First-principles data

At the r²SCAN+U level, Zn2CoMnO4 [Pm] shows a largest longitudinal piezoelectric stress coefficient of 1.18 C/m², a largest longitudinal piezoelectric strain coefficient of 14.0 pC/N, a largest piezoelectric shear coefficient of 20.3 pC/N, a hydrostatic piezoelectric coefficient of 0.2 pC/N and a largest transverse coefficient e31,f of a clamped film of 1.30 C/m².